In_Si substitutional defect near the amorphous SiO₂–amorphous InGaZnO₄ interface, model 2, 3.0 Å deep in the a-SiO₂ layer measured from interface 1, bonded to 4 O by TASK (remark: one site in one model; one charge is only metastable; involves a charge at which the stack's own anions bond to each other; the same calculation in HSE06 missed its lab check) => (+1/0) charge transition level above the a-InGaZnO₄ VBM -0.14 eV, (+1/-1) charge transition level above the a-InGaZnO₄ VBM -0.10 eV